Compound  Symmetry  System  experiment  Theory  Remark  Result
PbOS  P4/nmm, #129  -  -  PBE+D3(BJ)  -  enthalpy of formation -0.32 eV per atom
hafnium selenide (HfSe2)  P21/c, #14  (100)-plane biaxial strain: +1%  -  PBE  -  d_max from Hf to its first coordination shell 2.846 Å; strain along the (100) plane normal -0.623 %
MoSeS  P-3m1, #164  (0001)-plane biaxial strain: +1.6%  -  r²SCAN+D3(BJ)  -  strain along the (0001) plane normal -0.629 %
CdPSe3  -  two-dimensional crystal, under an in-plane biaxial strain of +2%  -  PBEsol  doubtful  shortest bond length from Cd to its first coordination sphere 2.826 Å; d_max from Cd to its first coordination shell 2.853 Å
Pt3In2 intermetallic  P63/mmc, #194  uniaxially strained by -0.75% along [0001]  -  LAK  -  volume 19.9 Å^3/atom
EuGe2  P-3m1  -  -  PBE  -  net magnetic moment μ 2.30 μ_B/atom
Al2GaP2As  Cm, #8  -  -  SevenNet-0 (machine-learned potential)  -  enthalpy of formation -0.53 eV per atom
Ti2LaS4I  P4/mmm, #123  -  -  PBE  -  enthalpy of formation -1.42 eV per atom
Ga6AlAs6Sb  Cm  +0.8% biaxial strain in the (001) plane  -  PET-OMat-S (machine-learned potential)  -  volume 24.9 Å^3/atom
zirconium titanium germanide (ZrTiGe2)  Pmn21, #31  -  -  PET-OMat-S (machine-learned potential)  -  compression modulus 123 GPa
GaInTeSe  P2/m, #10  -  -  PET-MAD-S 1.6 (machine-learned potential)  -  volume 25.6 Å^3/atom
calcium tin arsenide (Ca4SnAs)  I4mm, #107  -  -  PBE+D3  -  enthalpy of formation -0.74 eV per atom
Cr2Tl intermetallic  I4/mmm, #139  uniaxially strained by +1% along [001]  -  PBE  -  density of states within about 0.2 eV of the Fermi energy 0.975 states/eV per atom; average Fermi velocity 2.897 10⁵ m/s; strain-induced change in total energy 0.201 meV/atom; tension-positive uniaxial stress 0.519 GPa
SnGeO4  I41/a, #88  -  -  PBEsol  doubtful  static εr 20.8
VWSi4  Cmmm  -1% uniaxial strain along [100]  -  r²SCAN  -  volume 12.9 Å^3/atom
yttrium indium gallium oxide (YInGa2O6)  R3, #146  -  -  PBEsol  -  volume 11.2 Å^3/atom
lanthanum bismuth aluminum oxide (LaBiAl2O6)  R32, #155  -  -  PBE  -  computed VBM–CBM gap 2.62 eV
Hf2P3I3  Pm  +1% biaxial strain in the (001) plane  -  rev-vdW-DF2  -  volume 30.8 Å^3/atom
palladium nickel silicide (PdNiSi2)  P4mm, #99  -  -  r²SCAN  -  enthalpy of formation -0.39 eV per atom
cadmium tin oxide (CdSn5O6)  Cm, #8  uniaxial ε_[100] = +1.5%, ε⊥ = 0  -  LDA  -  strain-induced change in total energy 1.199 meV/atom; tension-positive uniaxial stress 1.462 GPa
Sn3Ge3Se3TeS2  Amm2, #38  at 0.5 gigapascals  -  WC  doubtful: the gap is so narrow that the bands may be crossed or inverted  computed Eg^dir 0.135 eV
Ga3AlO6  R-3  -  -  MACE-MPA-0 (machine-learned potential)  -  volume 9.7 Å^3/atom
MgZnTe2  P3m1  -  -  HSE06@PBE  -  computed VBM–CBM gap 2.30 eV
beta-Nb2N  P-31m, #162  (0001)-plane biaxial strain: -3.6%  -  LDA  -  strain-induced change in total energy 53.81 meV/atom; avg. in-plane stress (+ = tension) -18.97 GPa
Mg5S4Se  R3m, #160  -  -  PET-MAD-S 1.6 (machine-learned potential)  without LO-TO splitting  highest optical phonon frequency at Γ 410 cm-1
Mo4Ta2CN5  P3m1, #156  -  -  PET-OMat-S (machine-learned potential)  -  GH 196.3 GPa; E_VRH 491.7 GPa; elastic modulus C11 507.8 GPa; elastic modulus C12 202.9 GPa; elastic modulus C13 220.4 GPa; elastic modulus C33 711.7 GPa
CdHgSe2  P3m1  -4.5% biaxial strain in the (11-20) plane, other dimensions held  -  PBE+D3  -  strain-induced change in total energy 37.99 meV/atom; avg. in-plane stress (+ = tension) -4.324 GPa
GaIn2PSb2  Imm2, #44  sheared by +5.4% between the [100] and [001] axes  -  LDA  -  strain-induced change in total energy 9.500 meV/atom; shear stress 1.957 GPa
Al4Te2SeS  Pm, #6  -  -  PBE0  -  computed Eg^dir 2.905 eV
Ti2Ag intermetallic  I4/mmm, #139  -  a = 2.96, c = 11.85 Å (MoSi2 type (C11b), converted to the accepted unit cell)  LDA  -  lattice parameter along the a axis 2.852 Å; unit-cell edge length c 11.81 Å; density ρ 7.038 g/cm^3; average nearest-neighbor distance ⟨dNN⟩ 2.777 Å; shortest bond length from Ti to its first coordination sphere 2.739 Å; d_max from Ti to its first coordination shell 2.858 Å
scandium gallium nitride (ScGaN2)  P3m1, #156  -  -  PET-MAD-S 1.6 (machine-learned potential)  -  GH 61.39 GPa; E_VRH 162.6 GPa; elastic modulus C11 252.1 GPa; elastic modulus C12 111.6 GPa; elastic modulus C13 115.6 GPa; elastic modulus C33 204.1 GPa
FeAg intermetallic  R-3m, #166  (10-10)-plane biaxial strain: +1.6%  -  PBE  -  volume 15.4 Å^3/atom